First-principles data

SrCa4Bi2O2 (Pmm2, #25) by r2SCAN meta-GGA -> Θ_D (elastic) 285.6 K
LaGaO3 (lanthanum gallate) (Imma, #74) by r2SCAN meta-GGA -> Θ_D (elastic) 441.3 K
FePdNi (P-6m2) by EAM (force field) -> Θ_D (elastic) 267.9 K
In4Ga2N3As3 (P-4m2, #115) by r2SCAN meta-GGA -> Θ_D (elastic) 292.5 K
Ti2GeN (R-3m, #166) by DFT (PBEsol) -> Θ_D (elastic) 431.4 K
MnFe2 (Cmcm, #63) by DFT (PBEsol) -> Θ_D (elastic) 708.2 K
BiNbO4 (bismuth niobate) (I41/amd, #141) by DFT (PBEsol) -> Θ_D (elastic) 306.9 K
Ti5NbNi6 (Immm) by DFT (PBEsol) -> Θ_D (elastic) 357.7 K
PtAu3Pd3Al (C2/c, #15) by DFT (PBEsol) -> Θ_D (elastic) 245.6 K
Cd2LaPt (Cmcm, #63) by DFT (PBEsol) -> Θ_D (elastic) 215.2 K
YMnRh2 (Pmmm) by PET-OMat-S (machine-learned potential) -> Θ_D (elastic) 323.7 K
Cu2MnTiS4 (Fmm2), on the lattice of Cu2MnZrS4 by r2SCAN meta-GGA -> Θ_D (elastic) 305.8 K
Y2TeS (R3m) by PET-MAD-S 1.6 (machine-learned potential) -> Θ_D (elastic) 318.4 K
Tl2AlF6 (C2/m) by DFT (PBEsol) -> Θ_D (elastic) 203.3 K
Ti2Au2AlGa (P-4m2) by r2SCAN meta-GGA -> Θ_D (elastic) 320.2 K
RuBi2 (Pnnm, #58) by PET-OMat-S (machine-learned potential) -> Θ_D (elastic) 240.3 K
Ge9Si (I-4, #82) by GFN1-xTB (tight binding) -> Θ_D (elastic) 309.8 K
Pt6Cu2Zn (Fmmm, #69), on the lattice of Au6Cu2Zn by r2SCAN meta-GGA -> Θ_D (elastic) 204.7 K
IrAuS4 (P2/m, #10) by r2SCAN meta-GGA -> Θ_D (elastic) 316.6 K
HfMo5 (Cmmm, #65), on the lattice of VMo5 by DFT (PBEsol) -> Θ_D (elastic) 442.0 K
ZrMoSi (P-62m, #189) by PET-OMat-S (machine-learned potential) -> Θ_D (elastic) 452.0 K
InO (indium monoxide) (Immm, #71) by HSE06 hybrid DFT -> Θ_D (elastic) 280.2 K
Ba2Rh2Zn (Immm, #71) by PET-MAD-S 1.6 (machine-learned potential) -> Θ_D (elastic) 182.0 K
NaSeO4 (P-1) by DFT (PBEsol) -> Θ_D (elastic) 284.7 K